Within RPBE on rescaled r²SCAN geometries, interstitial B in WSi<sub>2</sub> in No. 139 (minimum-energy position, 4 Si and 4 W around B, α-B (rhombohedral) as the reservoir) (remark: not checked against measurements) is found to have a solution energy E<sub>sol</sub> excluding zero-point energy of 2.72 eV.
Interstitial P in NiSi in No. 62 (most stable site, P takes a site of Ni and pushes that atom out, P next to 3 Ni and 4 Si, host Ni displaced off the lattice sites, P taken from P2 gas) was studied in r²SCAN+rVV10 on rescaled r²SCAN geometries (remark: not checked against measurements), where its solution energy E<sub>sol</sub> excluding zero-point energy equals 1.66 eV and its solution energy including r2SCAN zero-point energy equals 1.70 eV.
Cl trapped at a vacancy of Ni in NiAl in Pm-3m (Cl next to 8 Al and 6 Ni, including the vacancy's formation, Cl taken from Cl2 gas, removed Ni referred to the pure element) was studied in r²SCAN+rVV10 on rescaled r²SCAN geometries (remark: not checked against measurements), where its solution energy E<sub>sol</sub> excluding zero-point energy equals 3.59 eV and its solution energy including r2SCAN zero-point energy equals 3.59 eV.
Interstitial Cl in Al<sub>2</sub>Au in No. 225 (ground-state site, Cl source: HCl, by-product: H<sub>2</sub>) was studied in r²SCAN+rVV10 on rescaled r²SCAN geometries (remark: not checked against measurements), where its solution energy E<sub>sol</sub> excluding zero-point energy equals 3.08 eV and its solution energy including r2SCAN zero-point energy equals 3.06 eV.
Interstitial F in TiSi<sub>2</sub> in No. 63 (lowest-energy site, F coordinated by 1 Si and 2 Ti, relative to gas-phase F<sub>2</sub>) was studied in DFT (r2SCAN) (remark: not checked against measurements), where its solution energy E<sub>sol</sub> excluding zero-point energy equals 0.35 eV and its solution energy E<sub>sol</sub> including zero-point energy equals 0.39 eV.
Interstitial Co in MoP in No. 187 was studied in optB86b-vdW on r²SCAN geometries (remark: not checked against measurements), where its solution energy of Co relative to bulk Co equals 2.31 eV.
Within PBE0-D3(BJ) on r²SCAN+rVV10 geometries, one CH4 molecule in carbon-bridged OSG (SiCOH) with bridging CH<sub>2</sub>:O = 1:3 (model Si<sub>32</sub>C<sub>16</sub>O<sub>48</sub>H<sub>32</sub>) (most stable site in a single supercell, center 2.5 Å from the nearest unperturbed host atom, shortest guest–host distance d(H–H) = 2.32 Å) (remark: not checked against measurements; the glass is a bond-switching model) is found to have a solution energy (relative to the free gas, negative if bound) of -0.31 eV.
One Cl2 molecule in porous OSG low-k dielectric (SiCOH) with Si:CH3 = 3:2 (represented by Si<sub>27</sub>C<sub>18</sub>O<sub>45</sub>H<sub>54</sub>) (lowest-energy solute site in one amorphous cell, centred 3.2 Å from the nearest atom of the solute-free host, minimum solute–host separation r(Cl–H) = 2.79 Å) was studied in rev-vdW-DF2 on r²SCAN+rVV10 geometries (remark: not checked against measurements; the glass is a bond-switching model; for the intact gas, which may also react with the glass), where its solution energy (relative to the free gas, negative if bound) equals -0.47 eV.
The bound P–vacancy pair, with the vacancy on the Al site, in AlRu in No. 221 (P neighboring 8 Ru and 6 Al, vacancy creation included, reference states: P2(g) for added P, elemental aluminum for removed Al) was studied in r²SCAN+rVV10 on rescaled r²SCAN geometries (remark: not checked against measurements), where its solution energy E<sub>sol</sub> excluding zero-point energy equals -1.35 eV and its solution energy including r2SCAN zero-point energy equals -1.33 eV.
interstitial Ru in amorphous Zr<sub>2</sub>Al<sub>2</sub>O<sub>7</sub> (charge state +1, E<sub>F</sub> at midgap, averaged over the lowest-energy site of each cell) was studied in DD-PBE0 on r²SCAN geometries (remark: not checked against measurements; a learned potential made the glass; the glass settled further in some cells), where its solution energy (atomic Ru reference) equals -2.90 eV.
Within optB86b-vdW on r²SCAN geometries, interstitial Ru in Hf in No. 194 (remark: not checked against measurements) is found to have a solution energy of Ru relative to bulk Ru of 1.61 eV.
Interstitial P in Cu in No. 225 (ground-state site, P source: PH<sub>3</sub>, by-product: H<sub>2</sub>) was studied in PBEsol on rescaled r²SCAN geometries (remark: not checked against measurements), where its solution energy E<sub>sol</sub> excluding zero-point energy equals 2.32 eV and its solution energy including r2SCAN zero-point energy equals 2.16 eV.